DFT results

harmonic transition-state theory on rev-vdW-DF2 predicts that the reaction cyclo[CH2CH2CH2CHCHCH]* → chd* + H* on Al-terminated γ-TiAl(110) (chd: 1,3-cyclohexadiene) (remark: this method missed its lab check on barriers) has a log10 of the forward rate constant in s⁻¹ at 200 °C of 4.0, a log10 of the forward rate constant in s⁻¹ at 300 °C of 5.6, a log10 of the forward rate constant in s⁻¹ at 400 °C of 6.8 and a log10 kb (s⁻¹ per site, unit coverages) at 300 °C of 5.5.
harmonic transition-state theory on optB88-vdW//rev-vdW-DF2 gives the H-transfer step from adsorbed HCN to the Ru(10-15) surface, HCN* → CN* + H* (remark: the same calculation in rev-vdW-DF2 missed its lab check on barriers) a log10 of the forward rate constant in s⁻¹ at 200 °C of 10.6, a log10 of the forward rate constant in s⁻¹ at 300 °C of 11.1, a log10 of the forward rate constant in s⁻¹ at 400 °C of 11.5, a log10 kb (s⁻¹ per site, unit coverages) at 300 °C of 6.2 and a log₁₀ of the surface reaction probability per collision from the gas phase at 300 °C of 0.0.
harmonic transition-state theory on rev-vdW-DF2 gives the H-transfer step from adsorbed (CH3)2NNH2 to the Cu(111) surface, (CH3)2NNH2* → CH3N(CH2)NH2* + H* (remark: this method missed its lab check on barriers) a log10 of the forward rate constant in s⁻¹ at 200 °C of 2.6, a log10 of the forward rate constant in s⁻¹ at 300 °C of 4.5, a log10 of the forward rate constant in s⁻¹ at 400 °C of 5.8, a log10 kb (s⁻¹ per site, unit coverages) at 300 °C of 9.1 and a log₁₀ of the surface reaction probability per collision from the gas phase at 300 °C of -5.6.
harmonic transition-state theory on optB88-vdW//rev-vdW-DF2 predicts that the O-transfer step from adsorbed MoOI2 to the Mo(321) surface, MoOI2* → MoI2* + O* (remark: the same calculation in rev-vdW-DF2 missed its lab check on barriers; a bond is so stretched that an adsorbate may be little more than its pieces; the barrier may be far too high, as the path may not begin at the reactant's lowest pose) has a log10 of the forward rate constant in s⁻¹ at 200 °C of 7.2, a log10 of the forward rate constant in s⁻¹ at 300 °C of 8.1 and a log10 of the forward rate constant in s⁻¹ at 400 °C of 8.8.
harmonic transition-state theory on optB88-vdW//rev-vdW-DF2 predicts that CCCCC* → CCC* + C2* on Al/Ni-terminated NiAl(110) (remark: the same calculation in rev-vdW-DF2 missed its lab check on barriers) has a log10 of the forward rate constant in s⁻¹ at 200 °C of -0.2, a log10 of the forward rate constant in s⁻¹ at 300 °C of 2.0, a log10 of the forward rate constant in s⁻¹ at 400 °C of 3.5 and a log10 kb (s⁻¹ per site, unit coverages) at 300 °C of 3.2.
harmonic transition-state theory on rev-vdW-DF2 gives cyclo[CH(SiH3)CHCHCHCH]* → Cp(ads) + SiH3* on the Si-terminated (111) surface of NiSi2 (remark: this method missed its lab check on barriers) a log10 of the forward rate constant in s⁻¹ at 200 °C of -0.8, a log10 of the forward rate constant in s⁻¹ at 300 °C of 1.7, a log10 of the forward rate constant in s⁻¹ at 400 °C of 3.5, a log10 kb (s⁻¹ per site, unit coverages) at 300 °C of -1.5 and a log₁₀ of the surface reaction probability per collision from the gas phase at 300 °C of -5.5.
harmonic transition-state theory on r2SCAN+rVV10//rev-vdW-DF2 gives the reaction Zn(C2H5)2* → Zn(C2H5)* + C2H5* on Rh(111) precovered with 6.0 Cl per nm² (1.01 nm² cell) (remark: the same calculation in rev-vdW-DF2 missed its lab check on clean surfaces' barriers; the slab's lower magnetic state isn't used; may be too fast, as any rise to the separated fragments isn't counted) a log10 of the forward rate constant in s⁻¹ at 200 °C of 12.9, a log10 of the forward rate constant in s⁻¹ at 300 °C of 12.9 and a log10 of the forward rate constant in s⁻¹ at 400 °C of 12.9.
harmonic transition-state theory on optB88-vdW//rev-vdW-DF2 gives the splitting of Ni(CO)3* into Ni(CO)2* and CO* on the (010) face of NiSi terminated by nickel and silicon (b the shortest axis, c the longest) (remark: the same calculation in rev-vdW-DF2 missed its lab check on barriers) a log10 of the forward rate constant in s⁻¹ at 200 °C of 11.9, a log10 of the forward rate constant in s⁻¹ at 300 °C of 12.1, a log10 of the forward rate constant in s⁻¹ at 400 °C of 12.3 and a log10 kb (s⁻¹ per site, unit coverages) at 300 °C of 9.0.
harmonic transition-state theory on rev-vdW-DF2 predicts that the reaction Ir(hfac)(CO)2* → Ir(CF3C(O)CC(CF3)O)(CO)2* + H* on Ir(111) (hfac: hexafluoroacetylacetonate) (remark: this method missed its lab check on barriers) has a log10 of the forward rate constant in s⁻¹ at 200 °C of 3.5, a log10 of the forward rate constant in s⁻¹ at 300 °C of 5.3, a log10 of the forward rate constant in s⁻¹ at 400 °C of 6.6, a log10 kb (s⁻¹ per site, unit coverages) at 300 °C of 3.2 and a log₁₀ of the surface reaction probability per collision from the gas phase at 300 °C of 0.0.
harmonic transition-state theory on rev-vdW-DF2 predicts that the H-transfer step from adsorbed CH3NH to the Ni(111) surface, CH3NH* → CH3N* + H* (remark: this method missed its lab check on barriers) has a log10 of the forward rate constant in s⁻¹ at 200 °C of 8.9, a log10 of the forward rate constant in s⁻¹ at 300 °C of 9.7, a log10 of the forward rate constant in s⁻¹ at 400 °C of 10.3 and a log10 kb (s⁻¹ per site, unit coverages) at 300 °C of 3.7.
harmonic transition-state theory on optB88-vdW//rev-vdW-DF2 predicts that the elementary step Ti(NH2)Cl* → Ti(NH)Cl* + H* at the N/Ti-terminated (100) surface of TiN (remark: the same calculation in rev-vdW-DF2 missed its lab check on barriers; the barrier may be too low, as DFT didn't follow the whole path) has a log10 of the forward rate constant in s⁻¹ at 200 °C of 5.4, a log10 of the forward rate constant in s⁻¹ at 300 °C of 6.7, a log10 of the forward rate constant in s⁻¹ at 400 °C of 7.6 and a log10 kb (s⁻¹ per site, unit coverages) at 300 °C of 10.2.
harmonic transition-state theory on RPBE//rev-vdW-DF2 gives the reaction Rh(PF3)* → Rh* + PF3* on Al/Rh-terminated RhAl(110) a log10 of the forward rate constant in s⁻¹ at 200 °C of 0.8, a log10 of the forward rate constant in s⁻¹ at 300 °C of 2.9, a log10 of the forward rate constant in s⁻¹ at 400 °C of 4.3 and a log10 kb (s⁻¹ per site, unit coverages) at 300 °C of 3.6.